Simulation summary

Compound, Theory, Shortest Mg-Mg distance [Å], Shortest Mg-O distance [Å], Shortest O-O distance [Å]
Σ33 (441)[1-10] symmetric tilt grain boundary in rock-salt MgO, DFT-r2SCAN, 2.55, 1.95, 2.60